| Compound | Symmetry | System | Method | Remark | Result |
|---|---|---|---|---|---|
| HfLuO₅Sc | Cmc2₁ | N_O defect (site 2 of 5), substituted fraction x = 1/20 | HSE06 | - | lattice parameter along the a axis 3.993 Å; unit-cell parameter b 10.58 Å; c 10.77 Å; average distance from the dopant site to its 4 nearest neighbors 2.247 Å; relative change in mean atomic volume 0.688 % |
| ClGa₄La₃ | I4/mcm | Ge_Ga defect, substituted fraction x = 1/16 | r²SCAN | - | lattice parameter along the a axis 8.186 Å; c 11.43 Å; average distance from the dopant site to its 3 nearest neighbors 2.669 Å; relative change in mean atomic volume -0.274 % |
| Co₂Cu₂Pt | C2/m | Mn_Cu defect, substituted fraction x = 1/14 | r²SCAN | doubtful: the cells may differ in a second way, such as a distortion that only some of them made, so their differences needn't come from the stated change | lattice parameter along the a axis 4.372 Å; unit-cell parameter b 13.20 Å; c 2.688 Å; average distance from the dopant site to its 12 nearest neighbors 2.643 Å; relative change in mean atomic volume 0.806 % |
| Al₃Ir | P6₃/mmc | Li_Ir defect, 5.56% Li substitution | r²SCAN | - | lattice parameter along the a axis 4.266 Å; c 7.758 Å; average distance from the dopant site to its 11 nearest neighbors 2.636 Å; relative change in mean atomic volume -0.028 % |
| FGaS | - | Ge_Ga defect in a sheet, substituted fraction x = 1/12 | r²SCAN | - | lattice parameter along the a axis 3.631 Å; unit-cell parameter b 5.141 Å; thickness between the outermost atoms 4.293 Å; average nearest-neighbor distance at the doped site 1.751 Å; change in the in-plane area per atom 1.513 % |
| BeCdGeO₄ | I4̄ | Pb_Ge defect, substituted fraction x = 1/5 | r²SCAN | - | lattice parameter along the a axis 4.881 Å; c 7.317 Å; average distance from the dopant site to its 4 nearest neighbors 2.056 Å; relative change in mean atomic volume 3.070 % |
| fergusonite YNbO4 | C2/c | Rh substituting for Nb, 1 in 4 | r²SCAN | - | lattice parameter along the a axis 6.935 Å; unit-cell parameter b 10.94 Å; c 5.048 Å; average distance from the dopant site to its 4 nearest neighbors 1.905 Å; relative change in mean atomic volume -0.776 % |
| Hf₃STe₅ | P3m1 | As_Te defect (site 5 of 5), substituted fraction x = 1/20 | r2SCAN+D3(BJ) | - | lattice parameter along the a axis 3.890 Å; c 19.77 Å; average distance from the dopant site to its 3 nearest neighbors 2.666 Å; relative change in mean atomic volume -1.720 % |